We ran rev-vdW-DF2//r2SCAN+rVV10 on the reaction Ru(C6H6)(chd) → Ru(C6H6)* + chd (Ru(C6H6)(chd) = (benzene)(1,3-cyclohexadiene)ruthenium) on β-Si3N4(0001) with 6.0 OH and 6.0 NH per nm² (1.50 nm² cell) (remark: not checked against measurements; the slab has a lower form) and found that its adsorbed-product state energy with respect to the isolated reactants is 2.74 eV, its ΔE, separated reactants → separated products is 2.82 eV and its byproduct desorption energy, E_des is 0.08 eV.

We ran optB88-vdW//r2SCAN+rVV10 on the reaction SiMe2(NMe2)2 → C6H17N2Si* + H* (by C-H scission, with the H going to the surface's N; SiMe2(NMe2)2 = bis(dimethylamino)dimethylsilane) on bare cubic TaN(100), distorted (1.54 nm² cell) (remark: not checked against measurements; a structure isn't fully relaxed; its electronic state is in doubt; the ideal slab's distortion is peculiar to this cell) and found that its adsorbed-product state energy with respect to the isolated reactants is -1.83 eV.

We ran HSE06-D3(BJ)//r2SCAN+rVV10 on the reaction Mo(CO)6 → Mo(CO)5* + CO on α-cristobalite SiO2(101) slab terminated with NH2 at 4.9 groups/nm² (1.63 nm² supercell) (remark: not checked against measurements; the slab has a lower form; the surface is metastable, as it has a lower form) and found that its adsorbed-product state energy with respect to the isolated reactants is -0.15 eV, its ΔE, separated reactants → separated products is -0.07 eV and its byproduct desorption energy, E_des is 0.08 eV.

We ran rev-vdW-DF2//r2SCAN+rVV10 on the reaction N-H* + Ru(tmm)(CO)3 → N-Ru(CO)3(tmm·H)* (Ru(tmm)(CO)3 = tricarbonyl(trimethylenemethane)ruthenium) on Si(100)-(2×1), with one NH2 and one H on each dimer, and every NH2 on the same side of the row (1.18 nm² cell) (remark: not checked against measurements) and found that its adsorbed-product state energy with respect to the isolated reactants is 0.09 eV.

When the reaction C6H5* + H2 → C6H6 + H* at a full inhibitor layer of C6H6 (bound by C6H6 → C6H5* + ½ H2; 2.7 per nm²) on clean tungsten (110) surface (1.48 nm² supercell) is calculated with r2SCAN+rVV10 (remark: this method missed its lab check on layers' densities and losses), the adsorbed-product state energy with respect to the isolated reactants is -1.15 eV, the ΔE, separated reactants → separated products is 1.33 eV and the byproduct desorption energy, E_des is 2.49 eV.

When the reaction HfCp2Cl2 → Hf(C5H5)2Cl* + Cl* (HfCp2Cl2 = dichlorobis(cyclopentadienyl)hafnium) on disordered RuO2 adlayer on Ru(0001) with surface OH coverage of 3.8 per nm² (model of native RuOx on Ru) (1.57 nm² supercell) is calculated with optB88-vdW//r2SCAN+rVV10 (remark: not checked against measurements; its electronic state is in doubt; one patch of a glass that a learned potential made), the adsorbed-product state energy with respect to the isolated reactants is -1.57 eV.

When the reaction O-H* + Hf(NO3)4 → O-Hf(NO3)3* + HNO3 at a full inhibitor layer of aniline (bound by aniline + OH* → C6H6N* + H2O; 4.2 per nm²), less one molecule per cell, on non-crystalline HfO2 with 6.7 surface OH groups per square nanometer (1.19 nm² supercell) is calculated with optB88-vdW//r2SCAN+rVV10 (remark: not checked against measurements; one patch of a glass that a learned potential made), the ΔE, separated reactants → separated products is -0.98 eV.

When the reaction Ru(acac)2(CO)2 → RuC12H14O6* (in which its C bonds to the surface's O; Ru(acac)2(CO)2 = bis(acetylacetonato)dicarbonylruthenium) on non-crystalline TiO2 with 4.1 surface OH groups per square nanometer (1.46 nm² supercell) is calculated with HSE06-D3(BJ)//r2SCAN+rVV10 (remark: not checked against measurements; one patch of a glass that a learned potential made), the adsorbed-product state energy with respect to the isolated reactants is -0.74 eV.

When the reaction Ru(tmm)(CO)3 → Ru(tmm)(CO)2* + CO* (Ru(tmm)(CO)3 = tricarbonyl(trimethylenemethane)ruthenium) at a full inhibitor layer of butylsilane (bound by SiH3(nBu) → SiC4H11* + ½ H2; 5.6 per nm²), less one molecule per cell, on pristine (100) surface of TiN (1.78 nm² supercell) is calculated with r2SCAN+rVV10 (remark: not checked against measurements), the adsorbed-product state energy with respect to the isolated reactants is 1.24 eV.

When the reaction MoO2Cl2 → MoO2Cl* + Cl* at a full inhibitor layer of benzenethiol (bound by PhSH → C6H5S* + ½ H2; 2.0 per nm²), less one molecule per cell, on clean molybdenum (110) surface (1.54 nm² supercell) is calculated with optB88-vdW//r2SCAN+rVV10 (remark: not checked against measurements), the adsorbed-product state energy with respect to the isolated reactants is -5.17 eV.

When the reaction Ru(acac)2(CO)2 → RuC12H14O6* (in which the surface's O-H bond parts; Ru(acac)2(CO)2 = bis(acetylacetonato)dicarbonylruthenium) on Co native oxide surface model: wurtzite CoO(0001), 5.7 OH/nm², all bridging (1.40 nm² supercell) is calculated with r2SCAN+rVV10 (remark: not checked against measurements), the adsorbed-product state energy with respect to the isolated reactants is -1.44 eV.

When the reaction Si-H* + B2H6 → Si-B2H5* + H2 on Si0.5Ge0.5(100)-(2×1) slab with one H adsorbed on each atom of the surface dimers (1.22 nm² supercell) is calculated with HSE06-D3(BJ)//r2SCAN+rVV10 (remark: not checked against measurements; one random arrangement of the alloy), the adsorbed-product state energy with respect to the isolated reactants is -0.14 eV, the ΔE, separated reactants → separated products is -0.07 eV and the byproduct desorption energy, E_des is 0.07 eV.

We ran rev-vdW-DF2//r2SCAN+rVV10 on the reaction Mo(PhEt)* + H2 → MoH(PhEt·H)* on amorphous WO3 with 4.1 OH per nm² (a model of tungsten's native oxide), carrying the product of Mo(PhEt)2 → Mo(PhEt)* + PhEt (1.46 nm² cell) (remark: not checked against measurements; one patch of a glass that a learned potential made; the precursor's own reaction is doubtful) and found that its adsorbed-product state energy with respect to the isolated reactants is 0.00 eV.

We ran rev-vdW-DF2//r2SCAN+rVV10 on the reaction MoCl5 → MoCl4* + Cl* at a full inhibitor layer of acetic acid (bound by AcOH + OH* → C2H3O2* + H2O; 4.1 per nm²) on amorphous MoO3 with 4.1 OH/nm² (model of the native oxide on Mo) (1.46 nm² supercell) (remark: not checked against measurements; a product has no bond to the surface, and might desorb; a structure isn't fully relaxed; may be too low, as electrons probably enter the slab's coarsely sampled conduction band; one patch of a glass that a learned potential made; the reference layer relaxed to a lower form) and found that its adsorbed-product state energy with respect to the isolated reactants is -1.40 eV.

When the reaction Ru(PhEt)(Et-chd) → Ru(Et-chd)* + PhEt* (Ru(PhEt)(Et-chd) = (1-ethyl-1,4-cyclohexadiene)(ethylbenzene)ruthenium) on bare Cu(111) (1.48 nm² cell) is calculated with optB88-vdW//r2SCAN+rVV10 (remark: not checked against measurements), the adsorbed-product state energy with respect to the isolated reactants is -1.53 eV.

We ran optB88-vdW//r2SCAN+rVV10 on the reaction MoO2Cl2 → MoO2Cl* + Cl* at a full inhibitor layer of butylphosphonic acid (bound by BuPO3H2 → PC4H10O3* + H*; 3.8 per nm²), less one molecule per cell, on clean C54-TiSi2(001) (1.57 nm² supercell) (remark: not checked against measurements; the slab has a lower form) and found that its adsorbed-product state energy with respect to the isolated reactants is -3.34 eV.